Computed values

| compound | case | theory | remark | result |
|---|---|---|---|---|
| Ru(0001), with a quarter layer of O in hcp hollows (2×2) | tricarbonyl(trimethylenemethane)ruthenium adsorbed on a full inhibitor layer of aniline (bound by aniline → C6H6N* + ½ H2; 4.0 per nm²), 1.76 nm² cell | r2SCAN+rVV10 | - | shortest distance from the molecule's O to an inhibitor's H 2.36 Å; vertical distance of the precursor's Ru above the undisturbed layer's highest heavy atom 1.5 Å; Bader net charge of the adsorbate -0.04 e |
| bare TiN(100) | MoO2Cl2 adsorbed on a full inhibitor layer of methanethiol (bound by MeSH → CH3S* + ½ H2; 6.2 per nm²), 1.78 nm² cell | r2SCAN+rVV10 | it binds more strongly between the inhibitors; its electronic state is in doubt | shortest distance from the molecule's O to an inhibitor's H 2.37 Å; vertical distance of the precursor's Mo above the undisturbed layer's highest heavy atom 2.4 Å; Bader net charge of the adsorbate -0.36 e |